DFT results

Task: estimate the DD-RSH-CAM result for a substitutional In impurity at the Cd site in Cd7ZnTe8 (No. 216) (Wyckoff position 4a (0, 0, 0)).
Answer: (+/0) defect level above the top of the valence band 2.00 eV and (+/0) defect level below the bottom of the conduction band 0.01 eV

Task: estimate the r²SCAN with HSE06 band edges result for a substitutional K impurity at the Ba site in Ba2Sc2(B2O5)(BO3)2 (No. 15) (growth conditions giving the lowest defect formation energy) (remark: further charges may be stable).
Answer: charge-state 0 formation energy (E_F at the VB maximum) 1.42 eV and charge-state -1 formation energy (E_F at the VB maximum) 2.60 eV

Q: What does r²SCAN+rVV10 with HSE06 band edges give for a substitutional Al impurity at the Mg site in MgCd7Te8 (No. 216) (growth conditions giving the lowest defect formation energy)?
A: The charge-state +1 formation energy (E_F at the VB maximum) is -0.97 eV and the charge-state 0 formation energy (E_F at the VB maximum) is 0.77 eV.

Q: What does r²SCAN with HSE06 band edges give for a substitutional C impurity at the O site in lanthanum(III) selenite (No. 62) (8d: 0.06, 0.66, 0.76) (remark: further charges may be stable)?
A: The number of unpaired electrons in the +4 charge state is 0.00, the number of unpaired electrons in the +2 charge state is 0.00, the number of unpaired electrons in the +1 charge state is 1 and the number of unpaired electrons in the 0 charge state is 0.00.